DFT results

According to r2SCAN+rVV10, the reaction Mo(CO)6 → Mo(CO)5* + CO* at a full inhibitor layer of 1,2,4-triazole (bound by triazole → C2H3N3*; 2.7 per nm²) on bare (110) face of tungsten (lateral cell area: 1.48 nm²) (remark: an unconfirmed saddle) has a transition-state Bader charge of the reacting W atom of 0.41 e, a transition-state Bader charge of the reacting Mo atom of 1.41 e and a transition-state Bader charge of the reacting C atom of 0.11 e.